First-principles data

gas-phase dissociative ionization e⁻ + Ru(EtCp)2 → Ru(EtCp)⁺ + EtCp + 2 e⁻; B2GP-PLYP-D3(BJ)//ωB97X-D3(BJ) (remark: not checked against measurements); thermodynamic threshold (T = 0 K): 11.70 eV
non-crystalline InGaZnO$_{4}$, Ga atom (bonded to 4 O; 3.87 Å from the defect) at interstitial H (charge +1; as a hydroxyl; nearest metals Zn at 2.3 Å, Zn at 2.4 Å, Zn at 2.5 Å, In at 2.5 Å and In at 2.7 Å); r2SCAN (remark: such values missed their lab check; a learned potential made the glass); ⁷¹Ga quadrupole coupling C_Q (eQV_zz/h): 20.0 MHz; asymmetry parameter η of the electric field gradient tensor: 0.35
a-HfO$_{2}$ with 6.7 F/nm², reaction Hf* + 4 F* + SiI4(g) → Hf vacancy + HfF3I(g) + SiFI3(g) at a top Hf atom (originally bonded to 5 F and 1 O), 1.19 nm² supercell; HSE06-D3(BJ)//r2SCAN+rVV10 (remark: r2SCAN+rVV10 missed its lab check on which materials etch; one patch of a glass that a learned potential made; the surface is metastable, as it has a lower form); total reaction energy per atom removed: 3.83 eV
V:ZrO$_{2}$, tetragonal P42/nmc, 12.5% cation-site substitution with 3.12% cation-site vacancies as charge compensation, unstressed, disorder represented by a single Zr$_{27}$V$_{4}$O$_{64}$ quasirandom cell; r2SCAN (remark: the same calculation in r2SCAN+rVV10 missed its lab check; the tetragonal cell is distorted, and is tetragonal only on average); average low-frequency dielectric constant at constant strain: 31.2; ε$_{min}$^S (static, smallest principal value): 21.3; intermediate principal static κ at fixed strain: 33.5; largest principal static dielectric constant at fixed strain: 38.7
one Ta atom on free-standing monolayer 1H-WS2 with O in place of one S of the upper face; rev-vdW-DF2 on r2SCAN+rVV10 geometries (remark: not checked against measurements; a trap on the path costs more to leave; from below, a trap on the path costs more to leave); energy barrier for penetration through the sheet from above, measured from the landing site: 3.09 eV; E$_{b}$(bottom→top) through the sheet, referenced to the landing site: 1.65 eV
one nitrogen atom incorporated substitutionally on the silicon sublattice of tetragonal MoSi$_{2}$ at 2.3 Å below the Mo/Si-terminated (110) surface, optimized geometry has N off its nominal site; rev-vdW-DF2 (remark: this method missed its lab check on pure metals); N-on-Si defect formation energy E$_{f}$ (chemical potentials: gas-phase NH$_{3}$ − 3/2 H$_{2}$ for N, elemental solid for Si): 3.44 eV; solute segregation energy (zero at the corresponding site 4.5 Å deep, negative where this site is more stable): -0.38 eV
MoSSe/MoSSe bilayer (AbA BcB, bottom layer Se-Mo-S, top layer S-Mo-Se, both read upward), registry given bottom first, anions in caps, symmetric dual-gate FET doping, electronic T = 300 K, frozen ions; r2SCAN+rVV10 (remark: not checked against measurements; rough if the carriers fill a light pocket); E$_{F}$ − E$_{VBM}$ at a hole doping of 3×10¹³ cm⁻²: -81 meV; E$_{F}$ − E$_{VBM}$ at a hole doping of 1×10¹³ cm⁻²: -15 meV; E$_{F}$ − E$_{VBM}$ at a hole doping of 0.3×10¹³ cm⁻²: 26 meV; E$_{F}$ − E$_{CBM}$ at an electron doping of 0.3×10¹³ cm⁻²: -38 meV; E$_{F}$ − E$_{CBM}$ at an electron doping of 1×10¹³ cm⁻²: -8 meV; E$_{F}$ − E$_{CBM}$ at an electron doping of 3×10¹³ cm⁻²: 22 meV
elementary step SiFCH3* → SiCH3* + F* on the Ni-terminated (100) surface of δ-Ni2Si (axes b < a < c); RPBE//rev-vdW-DF2 (remark: not checked against measurements); ΔE$_{rxn}$ (species adsorbed separately): 0.19 eV
the reaction tmm* → CH2C(CH)CH2* + H* on Al-terminated RuAl(100), tmm: trimethylenemethane; rev-vdW-DF2; d$_{TS}$(C-H), breaking bond: 1.42 angstrom; TS imaginary mode frequency with a frozen slab (absolute value): 729 cm^-1; net Bader charge of the adsorbate at the transition state: -1.98 e; E$_{ZPE}$(TS) − E$_{ZPE}$(IS): -0.18 eV
Ba-doped, O-deficient tetragonal HfO$_{2}$ (P42/nmc) with Ba on 6.25% of cation sites and compensating vacancies on 3.12% of O sites, epitaxially strained to the (001) plane of the polar phase at +2% biaxial strain, in its own lowest-energy orientation, single Hf$_{30}$Ba$_{2}$O$_{62}$ SQS; r2SCAN (remark: the same calculation in r2SCAN+rVV10 missed its lab check; the tetragonal cell is distorted, and is tetragonal only on average); average low-frequency dielectric constant at constant strain: 28.6; zero-frequency out-of-plane permittivity, strain-clamped, with in-plane fourfold axis: 33.8; ε$_{min}$^S (static, smallest principal value): 21.8; intermediate principal static κ at fixed strain: 29.3; largest principal static dielectric constant at fixed strain: 34.6
incoming H atom adsorbed on Mo(110) with 8.9 Cl per nm² already on the surface, supercell area of 1.12 nm²; r2SCAN+rVV10//rev-vdW-DF2 (remark: the same calculation in rev-vdW-DF2 missed its lab check on clean surfaces; the layer rearranges into a higher form than its reference, and a lower one may exist); formation energy referenced to gas-phase H$_{2}$: -0.32 eV; ΔΔE_ads vs. clean surface (positive = weaker binding): 0.49 eV
an isolated pair of neutral Be and Rh atoms, lowest electronic state found, relative to the separate atoms; scalar-relativistic ωB97M-V (remark: not checked against measurements); energy relative to the separated atoms at R = 0.9 Å: 45.99 eV; energy relative to the separated atoms at R = 1 Å: 26.98 eV; energy relative to the separated atoms at R = 1.1 Å: 15.65 eV; energy relative to the separated atoms at R = 1.2 Å: 8.868 eV; energy relative to the separated atoms at R = 1.3 Å: 4.421 eV; energy relative to the separated atoms at R = 1.4 Å: 1.466 eV
crystalline InGaZnO$_{4}$ (R3m) containing 7.7×10²⁰ cm⁻³ of substitutional Zr on 6.25% of the In positions, ordered uncharged dopants in a crystal with separate gallium and zinc layers, r2SCAN-optimized lattice of the undoped material, spin-orbit effects ignored; TASK on r2SCAN geometries (remark: not checked against measurements); impurity scattering potential for electrons (rms matrix element times cell volume) at q = 0.60 Å⁻¹ and 1.09 eV from the conduction band edge: 42 eV Å³
MoO$_{2}$(NH)Cl* on the Mo/N-terminated β-Mo$_{2}$N(001) surface; r2SCAN+rVV10//rev-vdW-DF2 (remark: the same calculation in rev-vdW-DF2 missed its lab check; the program warned about an electronic state); reaction energy of formation from solid molybdenum and the gases HCl, NH$_{3}$, H$_{2}$O and H$_{2}$: -4.86 eV
gaseous SiF4, name: silicon tetrafluoride; r2SCAN-D4//ωB97X-D3(BJ) (remark: this method's mean absolute error is over its lab check's limit; the ion is at best metastable); adiabatic electron affinity (AEA): -0.21 eV
the gas-phase dissociative electron attachment e⁻ + TaO2Br → TaO2⁻ + Br; r2SCAN-D4//ωB97X-D3(BJ) (remark: not checked against measurements); thermodynamic threshold (T = 0 K): 2.05 eV